Simulation summary

- MgO in Fm-3m, Tc on Mg's site, charge +1, spin 1, about D4h symmetry, nucleus: O with 1 Tc at 2.12 Å and 5 Mg at 2.12 Å, 2.12 Å from the atom with the most spin, mean of 4 alike: r2SCAN on HSE06 geometries (remark: in a test radical the isotropic part was over 25% off the all-electron value) ¹⁷O hyperfine coupling (A<sub>xx</sub> + A<sub>yy</sub> + A<sub>zz</sub>)/3 -2.14 MHz, ¹⁷O anisotropic HFCC A<sub>aniso</sub> (A∥ = A<sub>iso</sub> + 2A_aniso) -3.23 MHz
- monoclinic HfO2 in P21/c, Lu on Hf's site next to Ta on Hf's site, charge -1, spin 1/2, about C1 symmetry, nucleus: O with 1 Ta at 2.03 Å and 2 Hf at 2.07 to 2.12 Å, 2.03 Å from the atom with the most spin: r2SCAN on HSE06 geometries (remark: in a test radical the isotropic part was over 25% off the all-electron value) ¹⁷O hyperfine coupling (A<sub>xx</sub> + A<sub>yy</sub> + A<sub>zz</sub>)/3 0.10 MHz, ¹⁷O anisotropic HFCC A<sub>aniso</sub> (A∥ = A<sub>iso</sub> + 2A_aniso) -2.98 MHz